Computed values

[LDA] intermetallic Pt₃PdFe₄ in No. 99: mean atomic volume = 13.0 Å³/atom
[PBEsol] calcium hafnium sulfide Ca₆HfS₈ in No. 225, -1.5% strain applied along the [111] axis: electron effective mass m* = 0.51 m₀